First-principles data

1. Ti2TaCo3 (Cm), -2.4% uniaxial strain along [001]: EAM (force field) average volume per atom 14.1 Å³/atom